{"compound": "NH₂/H-terminated Si(100)-(2×1) (one of each per dimer, all NH₂ on the same side of the dimer row)", "system": "band of the symmetric N-H stretch of NH2 bonded to Si (2 modes per cell) at the reacting site before the step N-H* + Hf(NEtMe)4 → N-Hf(NEtMe)3* + HNEtMe, lateral cell size 1.2 nm²", "method": "r²SCAN+rVV10", "remark": "not checked against measurements", "infrared intensity I⊥ (per cell, field perpendicular to the surface plane) [km/mol]": 6.9}
{"compound": "SiO₂(101) (α-cristobalite, 4.9 single silanols/nm²)", "system": "band of the O-H stretch of weakly hydrogen-bonded OH bonded to Si (one mode per cell) at the reacting site before the step O-HfCl3* + tBuOH → O-HfCl2(OtBu)* + HCl (earlier: HfCl4 binds at O-H and loses Cl as HCl), lateral cell size 1.6 nm²", "method": "rev-vdW-DF2", "remark": "not checked against measurements", "infrared intensity I⊥ (per cell, field perpendicular to the surface plane) [km/mol]": 1.9}
{"compound": "amorphous InGaZnO₄ surface model (OH coverage = 6.9 nm⁻²)", "system": "band of the bend of OH bonded to two Zn (mixed with the bend of OH bonded to Ga; the higher in wavenumber of 2 such; one mode per cell) at the reacting site before the step O-SiH2(NEt2)* + H2O → O-SiH2(OH)* + HNEt2 (earlier: SiH2(NEt2)2 binds at O-H and loses NEt2 as HNEt2), lateral cell size 1.2 nm²", "method": "rev-vdW-DF2", "remark": "not checked against measurements; one small patch, and a learned potential made the glass", "infrared intensity I⊥ (per cell, field perpendicular to the surface plane) [km/mol]": 1.0}